Simulation summary

When the reaction Rh(acac)(cod)* → Rh(acac)* + cod* on Rh(111) precovered with 2.5 CH3 per nm² (1.57 nm² cell, acac: acetylacetonate, cod: 1,5-cyclooctadiene) is calculated with rev-vdW-DF2 (remark: the search may have missed a lower arrangement of the layer; DFT didn't follow the whole path), the Rh-C bond length in the transition state (breaking bond) is 2.47 Å, the rigid-slab imaginary frequency at the first-order saddle point, given as a positive number is 78 1/cm, the total net Bader charge of the adsorbed species in the TS geometry is -0.15 e and the ZPVE correction to the forward barrier height is -0.10 eV.